{"compound": "Sr2CaMgCl8", "space_group": "#65", "system": "+2% biaxial strain in the (100) plane", "method": "HSE06", "longest distance from Cl to its first shell of neighbours [Å]": 2.984, "strain normal to the (100) plane [%]": -1.089}
{"compound": "AgH2OCl", "space_group": "#51", "system": "-2% biaxial strain in the (001) plane", "method": "r2SCAN", "longest distance from Cl to its first shell of neighbours [Å]": 2.239, "strain normal to the (001) plane [%]": 2.708}